fluorine-passivated α-Al₂O₃(0001) with 15.3 fluorine atoms per nm², ligand transfer F* + Si(CH3)4 → CH3* + SiF(CH3)3, which hands CH3 to a top Al atom (originally bonded to 3 O and 3 F), 1.37 nm² cell by rev-vdW-DF2//r2SCAN+rVV10 (remark: not checked against measurements; a surface atom is also pulled from its site; the product has a lower form) => net reaction energy including product desorption, relative to the separated reactants 2.27 eV, desorption energy (E_des) of the gas-phase product 0.72 eV
a-SiO₂ substrate with 4.1 Si-CH₃ sites per square nanometre, reaction HfCl4 → HfCl3* + Cl* (opening one of the surface's Si-O bonds), 1.45 nm² cell by HSE06-D3(BJ)//r2SCAN+rVV10 (remark: not checked against measurements; may include the release of crowding strain; one patch of a glass that a learned potential made; the slab may have a lower form) => reaction energy with the products still adsorbed, referenced to the separated reactants -1.53 eV
elementary step hfac* + N₂H₄* → H(hfac)* + NH₂NH* over Rh(111), Hhfac: hexafluoroacetylacetone (enol), hfac: hexafluoroacetylacetonate by RPBE//rev-vdW-DF2 (remark: not checked against measurements) => reaction energy at infinite separation of the adsorbed species -0.27 eV
step in which adsorbed MoCl₅ and adsorbed SiCl₃ react to give adsorbed MoCl₄ and adsorbed SiCl₄ on Si-terminated tetragonal MoSi₂(112) by RPBE//rev-vdW-DF2 (remark: this method puts whole depositions too far uphill) => reaction energy at infinite separation of the adsorbed species 0.65 eV
porous organosilicate glass (SiCOH) with two methyl groups to three Si (modelled as Si27C18O45H54), reaction Si-CH3 + HF → Si-F + CH4 of one molecule with one Si-CH3 bond, at one 1.84 Å bond picked for a low transition state, with the attacked Si bonded to O at 1.62, O at 1.62, O at 1.63 and C at 1.84 Å, and the leaving C to H at 1.09, H at 1.10, H at 1.10 and Si at 1.84 Å at angles of 110°, 111° and 111° to the bond by rev-vdW-DF2 on r2SCAN+rVV10 geometries (remark: the same calculation in r2SCAN+rVV10 missed its lab check on reaction energies; the glass is a bond-switching model) => reaction energy ΔE (from the isolated molecule and bare glass, byproduct released as gas, negative if favorable) -1.42 eV
β-Si3N4(0001) with 6.0 Cl and 6.0 NH per nm², reaction Cl* + BuSH → SBu* + HCl (BuSH = butanethiol), 1.50 nm² cell by rev-vdW-DF2//r2SCAN+rVV10 (remark: not checked against measurements) => reaction energy with the products still adsorbed, referenced to the separated reactants 0.00 eV, energy of the separated products relative to the separated reactants 0.22 eV, product desorption energy 0.21 eV
otherwise uncovered silicon (001) surface with 2×1 periodicity, reaction SiCl3* → SiCl2* + Cl* (decomposition of an adsorbed fragment; the group's Cl moves to a surface Si atom that is two bonds from its site, and its Si atom bonds to a surface Si atom that is two bonds from its site) at the two atoms of one dimer (Si-SiCl3 and Si-Cl), 2.36 nm² cell by rev-vdW-DF2//r2SCAN+rVV10 (remark: not checked against measurements; a state with two lone dangling bonds may have a lower, spin-polarized form) => net energy change on reaction, ΔE -0.37 eV
adsorbate reaction BCl* + H* ⟶ HCl* + B* on the (0001) surface of ruthenium by optB88-vdW//rev-vdW-DF2 (remark: not checked against measurements) => reaction energy at infinite separation of the adsorbed species 1.64 eV